Computed values

We ran PBE0 on Mg$_{\mathrm{Hf}}$-N$_{\mathrm{O}}$ in monoclinic hafnium dioxide (P2$_1$/c) (remark: Mg_Hf–N_O(+3) has rearranged away from the named sites) and found that its transition level above valence band (+3/+2) is 1.51 eV. When the Si$_{\mathrm{As}}$ defect in triclinic barium hexafluoroarsenate (P1) (Wyckoff position 1a (0.9, 0.67, 0.74)) is calculated with DD-RSH-CAM (remark: further charges may be stable), the transition level above valence band (0/-1) is 5.67 eV and the transition level below conduction band (0/-1) is 7.39 eV. We ran HSE06 on interstitial H in Lu5GaS9 (P-1) and found that its transition level above valence band (+1/-1) is 2.09 eV and its transition level below conduction band (+1/-1) is 0.67 eV. When the In$_{\mathrm{Sb}}$ defect in orthorhombic antimony(III) selenide (4c lattice site at (0.36, 0.25, 0.96) in reduced coordinates) is calculated with r2SCAN+rVV10 with HSE06 band edges (remark: further charges may be stable), the transition level above valence band (0/-2) is 1.17 eV and the transition level below conduction band (0/-2) is 0.24 eV. When As$_{\mathrm{Ga}}$-Te$_{\mathrm{As}}$ in gallium(III) arsenide is calculated with HSE06 (remark: at or just beyond a band edge in HSE06), the transition level above valence band (+2/+1) is 0.01 eV and the transition level below conduction band (+2/+1) is 1.34 eV. When the Vac$_{\mathrm{O}}$ defect in monoclinic CaGeSiO$_5$ (C2/c) (8f site at (0.19, 0.43, 0.91)) is calculated with HSE06, the transition level above valence band (+2/0) is 3.71 eV, the transition level below conduction band (+2/0) is 2.01 eV, the transition level above valence band (0/-1) is 5.37 eV, the transition level below conduction band (0/-1) is 0.35 eV, the transition level above valence band (-1/-2) is 5.53 eV and the transition level below conduction band (-1/-2) is 0.19 eV. We ran r2SCAN with HSE06 band edges on the C$_{\mathrm{N}}$ defect in monoclinic La$_3$ONS$_2$ (C2/m) and found that its transition level above valence band (+2/+1) is 0.77 eV, its transition level below conduction band (+2/+1) is 2.16 eV, its transition level above valence band (+1/0) is 1.13 eV, its transition level below conduction band (+1/0) is 1.79 eV, its transition level above valence band (0/-1) is 1.85 eV and its transition level below conduction band (0/-1) is 1.08 eV. We ran HSE06 on a vanadium-on-hafnium antisite defect in cubic hafnium pyrovanadate (Pa$\bar{3}$) (remark: further charges may be stable) and found that its transition level above valence band (+1/0) is 1.87 eV, its transition level below conduction band (+1/0) is 2.28 eV, its transition level above valence band (0/-1) is 2.76 eV and its transition level below conduction band (0/-1) is 1.38 eV.